DFT results

Experimentally, GeSb2Te4 (layered tetradymite-like, R-3m) has a formation enthalpy of -79.14 kJ/mol (298 K, silver-saturated, extrapolated from 455-505 K, EMF of galvanic cells). According to TPSS, GST-124 in R3m (remark: doubtful: it includes the strain energy of another functional's geometry) has an E_form of -0.11 eV/atom.

At the SevenNet-0 (machine-learned potential) level, GeHf2N4 in Pm shows an E_form of -1.04 eV/atom.

According to rSCAN, TiSnO4 in Pnc2 has an E_form of -2.62 eV/atom.

At the PET-OMat-S+D3(BJ) (machine-learned potential) level, Ag3PSe3 in R3c (remark: doubtful: it relaxed to a cell whose proportions differ from the given one's by over 8%) shows an E_form of -0.02 eV/atom.

According to PBEsol+D3, LiCu3Al4O8 in C2 (remark: doubtful: it includes the strain energy of another functional's geometry) has an E_form of -2.10 eV/atom.

At the RPBE level, NiVSbO6 in Cc (remark: not the ground state; doubtful: it includes the strain energy of another functional's geometry) shows an E_form of -1.28 eV/atom.

According to LDA, Sr2TiRuO6 in P4/mmm has an E_form of -3.01 eV/atom.

At the PET-OMat-S (machine-learned potential) level, TaSiC2 in P63mc shows an E_form of 0.07 eV/atom.

At the PBE+U level, LiFeSiO4 in Pnma shows an E_form of -2.55 eV/atom.

According to PBEsol, ordered Nb0.5Ta0.5 in R-3m has an E_form of 0.31 eV/atom.

At the LDA level, TiVO3 in R3c (remark: not the ground state) shows an E_form of -3.02 eV/atom.

According to PET-OMat-S+D3(BJ) (machine-learned potential), SbPN2Cl4 in Cm has an E_form of -0.51 eV/atom.

At the PET-MAD-S 1.6 (machine-learned potential) level, BeSiAs2 in R3m shows an E_form of -0.24 eV/atom.

At the PET-OMat-S (machine-learned potential) level, Pd2Au3Bi2Si3 in P2/m (remark: doubtful: it relaxed to a cell whose proportions differ from the given one's by over 8%) shows an E_form of -0.05 eV/atom.

According to PET-OMAD-S (machine-learned potential), Cs2Pb2Cl3Br3 in Pmmm has an E_form of -1.46 eV/atom.

According to PBE, AuIn2Bi2 in I4mm (remark: doubtful: it includes the strain energy of another functional's geometry) has an E_form of 0.02 eV/atom.

According to PW91, CdZnTe2 in R3m has an E_form of -0.38 eV/atom.

According to r2SCAN, Ag3Bi2SbSe6 in P-3m1 has an E_form of -0.28 eV/atom.

According to PBEsol, RuNbO4 in I-4m2 has an E_form of -1.84 eV/atom.

According to PBE, In3Al2As4Bi in R3m has an E_form of -0.20 eV/atom.

At the revPBE level, Ag3Bi in P-6m2 (remark: doubtful: it includes the strain energy of another functional's geometry) shows an E_form of 0.25 eV/atom.

According to LDA, ordered In0.75Ga0.25As in Cm (remark: doubtful: it includes the strain energy of another functional's geometry) has an E_form of -0.23 eV/atom.

At the r2SCAN level, AlW3 in Fm-3m (remark: doubtful: it includes the strain energy of another functional's geometry) shows an E_form of 0.14 eV/atom.

At the PW91 level, Ag5LiF6 in P-3m1 shows an E_form of -1.40 eV/atom.